Computed values

| Formula | Space group | Method | Remark | Result |
|---|---|---|---|---|
| BiVO4 | Pbcn | r²SCAN | - | 1D u_rms(Bi) at 0 K 0.035 angstrom; 1D u_rms(V) at 0 K 0.039 angstrom; 1D u_rms(O) at 0 K 0.062 angstrom |
| MgZn3Se4 | I-42m | r²SCAN | signs depend on the cell's orientation | Pockels tensor component r63 (electronic part) 1.90 pm/V; Pockels tensor component r41 (electronic part) 1.90 pm/V |